DFT results

At the HSE06 level, In₂Ga₂TeS₃ in Fmm2, #42 (remark: doubtful: it includes the strain energy of another functional's geometry) shows an enthalpy of mixing ΔH_mix from the I4/mcm end members InGaTe₂ and InGaS₂ of 20.68 meV/atom.

At the DD-RSH-CAM level, neutral antisite Fe on the Mo sublattice (Fe_Mo) in CsFeMo₂O₈ in P3̄, #147 (cell size N_atoms = 36) (remark: not the ground state) shows a computed largest Eg near the Fermi energy of 4.135 eV, a computed energy separation between the highest filled and lowest empty states of 4.135 eV, a net spin magnetisation per cell of 17 Bohr magnetons and a maximum spin magnetic moment on a single atom of 4.421 Bohr magnetons.

At the HSEsol level, the (100) surface of Ti2Ag in I4/mmm (4.4 Å film) (remark: doubtful: it includes the strain energy of another functional's geometry) shows a surface energy of 2.18 J/m².

According to r2SCAN, SrZrP₂O₈ in P1̄, #2 has a lattice parameter a of 5.143 Å, a lattice constant b of 7.754 Å and a c-axis length of 7.910 Å.

According to r2SCAN+SOC, neutral interstitial H (Hᵢ) in La₆RuPt₂Pd in R3, #146 (supercell size: 30 atoms, reference: pure elements) (remark: doubtful: it includes the strain energy of another functional's geometry) has a formation energy of -0.66 eV.

At the HSE06 level, Cs₂AgCoCl₆ in P3̄m1, #164 shows a ΔEf of -1.33 eV/atom.

According to MACE-MPA-0 (machine-learned potential), a neutral Si monovacancy (V_Si) (next to 3 Ge, 2 Si and 5 W) in W₃MoGe₂Si₆ in C2/m, #12 (supercell size: 36 atoms, reference: pure elements) has a formation energy of 1.61 eV.

At the BEEF-vdW level, the (100) surface of Ba2Ag3Se2S2 in I4/mmm (4.8 Å film) shows a DOS within ~0.2 eV of EF of 0.495 states/eV per atom.

According to PBEsol, a (001)-oriented slab of ScNbGe (thickness ≈ 7 Å, indices referred to the ordered cell) has a DOS within ~0.2 eV of EF of 0.949 states/eV per atom.

According to HSE06, Ti-site Re (Re_Ti) in TiRh₃ in Pm3̄m, #221 (25% Re doping) has a DOS within ~0.4 eV of EF of 0.406 states/eV per atom.

According to PBEsol, a neutral native Rb interstitial (Rbᵢ) in Rb₂CdSn in Cmcm, #63 (supercell size: 32 atoms, reference: pure elements) has a formation energy of 1.03 eV.

At the r2SCAN level, a (010)-oriented slab of Ba₂Ag₂Sn (thickness: approx. 13 Å, indexing: ordered cell, substitution: Cu for outermost Ag) shows a WF of 2.74 eV.

At the SevenNet-l3i5 (machine-learned potential) level, Ir₃Co₄ in R3̄m, #166 shows an elastic constant C44 of 112.5 GPa, an isotropic Poisson ratio (VRH) of 0.306, a polycrystalline longitudinal sound velocity of 5.455 km/s, a polycrystalline shear wave velocity of 2.884 km/s and a ΘD (elastic) of 411.0 K.

According to mTASK, SrSe₃ in P4̄2₁m, #113 has an energy at which optical absorption first reaches 10 per micrometre of 3.023 eV, a spectral reflectance at 589 nm of 22.02 %, a RI at 589 nm of 2.768, an imaginary part of the refractive index at 589 nm of 0.010, a RI at 193 nm of 1.898 and an imaginary part of the refractive index at 193 nm of 1.149.

At the rVV10 level, a two-dimensional crystal of antimony phosphide in R3m, #160 (3 ML) shows a cleavage energy Ecl of 0.77 J/m².

At the PBEsol level, neutral antisite Sb on the As sublattice (Sb_As) (site 2 of 6) in Ga₃AlAs₃Sb in R3m, #160 (supercell size: 48 atoms, reference: pure elements) shows a formation energy of 0.45 eV.